DFT results

According to r2SCAN+rVV10, the (1 0 -1) surface of Ba₂CaB₂N₄ in P2₁/c has a surface energy per unit area of 0.98 J m⁻².
At the DFT (r2SCAN) level, the (0001) surface of Zr₃Pb₂C₂ in R-3m shows an adsorption energy of intact H₂O (r²SCAN) of -0.10 eV.